At the r²SCAN level, Mn1 O14 Ru3 Tl4 in R-3m, No. 166 shows a shear modulus G of 81 GPa and a Young's modulus of 210 GPa.
At the r²SCAN level, Ga1 In3 O6 in Pmmn, No. 59 shows a volume of 12.4 Å³ per atom.
According to HSE, Al5 Ga1 S2 Se10 Zn3 in C2, No. 5 has a theoretical minimum vertical gap between the valence and conduction bands of 2.84 eV and a theoretical band gap in the presence of spin-orbit coupling of 2.77 eV.
According to HSE, Al1 Cr1 S3 in Cmc21, No. 36 has a theoretical minimum vertical gap between the valence and conduction bands of 2.45 eV.